1. Cd_Sn defect in a free-standing 1T-SnSe2 monolayer: dielectric-dependent range-separated hybrid r2SCAN (remark: a charge is only barely stable) preferred charge state when the Fermi level lies at the middle of the band gap 0.00 e, upper limit of the stable charge-state range 2 e, minimum stable defect charge q_min -2 e
2. 3C-SiC (F-43m) with P on 6.25% of the C sites (3.0×10²¹ cm⁻³), periodic array of neutral dopants, at the undoped r2SCAN lattice, no spin-orbit coupling: LAK on r2SCAN geometries (remark: not checked against measurements) ΔE_C on doping, lowest sublevel of the split edge -0.771 eV, fraction of conduction-band-edge spectral weight in the lowest of the split levels 32 %, ΔE_C on doping, 2nd-lowest sublevel of the split edge -0.052 eV, Bloch spectral weight of the next-to-lowest level of the split CB edge 66 %